gaseous Mo(NtBu)Cl2⁻, doublet, anion of: (tert-butylimido)dichloromolybdenum by B2GP-PLYP-D3(BJ)//ωB97X-D3(BJ) (remark: a ground state's spin is unsure) -> electronic energy difference E(quartet) − E(doublet) 0.21 eV
AlMeCl2 adsorbed on bare Mo(110), coverage 0.89 per nm², intact by r2SCAN+rVV10 (remark: at best metastable, as a reacted form is lower in r2SCAN+rVV10) -> surface deformation energy 0.19 eV, deformation energy of the adsorbate 2.00 eV, interaction energy between the distorted adsorbate and distorted surface -4.84 eV, Ec^nl contribution to E_ads -0.49 eV
elemental tantalum (No. 229), molybdenum diffusion by exchange with a vacancy, on Ta's site, paired with a vacancy of Ta by optB86b-vdW on r2SCAN geometries (remark: not checked against measurements) -> Em (3D) 1.30 eV, maximum saddle-point energy of the dopant-moving jumps, with the lowest dopant–vacancy pair as zero 1.30 eV, vacancy–solute binding energy, positive for attraction 0.11 eV
amorphous indium gallium oxide with an atomic In:Ga ratio of 2:1, O atom (neighbours Ga at 1.86 Å (which has 4 O), Ga at 1.90 Å (5 O), In at 2.28 Å (6 O), In at 2.45 Å (6 O)), defect-free, quenched sample 2 by LAK ΔSCF on r2SCAN geometries (remark: not checked against measurements; a learned potential made the glass) -> O 1s XPS binding energy shift vs. the mean over O atoms in the defect-free film 0.44 eV